Computed values

O-enriched TiN(001)/monoclinic HfO$_{2}$(010)/TiN(001) heterostructure (O excess of 7.5 nm⁻²), O atom (bonded to 1 Ti at 1.93 Å and 2 Hf at 2.04 to 2.08 Å; 2.1 Å into the monoclinic HfO2(010) from the electrode's outer plane) in a stack by PBEsol ΔSCF on r²SCAN geometries (remark: atoms' shifts narrowly missed their lab check; one small model of the interface; the shift's zero is unsure by a few tenths of an eV) -> O 1s BE shift (reference: mean peak position in monoclinic HfO$_{2}$(010), 3–5.5 Å from the metal) -0.63 eV, ΔE$_{init}$(O 1s) relative to the mean binding energy 3–5.5 Å from the metal in monoclinic HfO$_{2}$(010) -0.17 eV, O 1s final-state shift in BE vs. the average 3–5.5 Å from the metal in m-HfO$_{2}$(010) -0.46 eV
β-silicon nitride, Zn-on-Si substitution, net spin 1 μB at charge +1 and 2 μB at charge 0 by DFT-HSE06 (remark: the spin is unsure; a lower electronic state was found; one vibration describes it poorly; from an extrapolated curve; such values missed their lab check) -> S (q = +1, from the q = 0 geometry) 34
otherwise H-covered 4H-SiC(11-20), reaction B(CH3)3(g) → B(CH3)2* + CH3* (dissociative adsorption; B(CH3)2 goes to the C atom and CH3 to the Si atom) at two bonded surface atoms (bare Si and bare C), 1.07 nm² cell by r²SCAN+rVV10 (remark: this method missed its lab check on barriers) -> surface reaction barrier from the adsorbed reactant, E$_{act}$ 0.30 eV, E$_{TS}$ − E(separated reactants) -0.16 eV, ΔE‡_rev 1.92 eV, E$_{a}$,overall (largest energy increase from any state to a later one) 0.30 eV
InGaZnO$_{4}$ in the amorphous phase, Zn atom (bonded to 4 O; 2.62 Å from the defect) at interstitial H (charge +1; as a hydroxyl; nearest metals Ga at 2.5 Å, Zn at 2.6 Å, Zn at 2.7 Å, In at 2.7 Å and Zn at 3.1 Å) by DFT-r2SCAN (remark: such values missed their lab check; a learned potential made the glass) -> ⁶⁷Zn quadrupole coupling constant (C_Q) 29.9 MHz, asymmetry parameter of the nuclear quadrupole interaction 0.72
the gas-phase dissociative ionization e⁻ + HfCl2(OH) → HfCl(OH)⁺ + Cl + 2 e⁻ by ωB97M-V//ωB97X-D3(BJ) (remark: not checked against measurements) -> thermodynamic threshold (T = 0 K) 12.22 eV
surface reaction Ni(cyclo[CCHCHCHCH])(NO)(ads) → Ni(NO)(ads) + cyclo[CCHCHCHCH](ads) on NiAl(110) with Al/Ni termination by harmonic transition-state theory on rev-vdW-DF2 (remark: this method missed its lab check on barriers; the barrier may be too low, as DFT didn't follow the whole path; DFT didn't follow the whole path) -> log10 k$_{f}$(200 °C) in s⁻¹ -2.9, log10 k$_{f}$(300 °C) in s⁻¹ 0.0, log10 k$_{f}$(400 °C) in s⁻¹ 2.0, log10 k$_{b}$ (s⁻¹ per site, unit coverages) at 300 °C 4.8
gas-phase ion-pair formation e⁻ + ZrCp(NMe2)3 → ZrCp(NMe2)2⁺ + NMe2⁻ + e⁻ by r²SCAN-D4//ωB97X-D3(BJ) (remark: not checked against measurements) -> thermodynamic threshold (T = 0 K) 8.15 eV
Langmuir–Hinshelwood step H$_{2}$* + F* → HF* + H* on Al-terminated Al$_{3}$Ta(110) by optB88-vdW//rev-vdW-DF2 (remark: not checked against measurements) -> ΔE of reaction with adsorbates at infinite separation 1.60 eV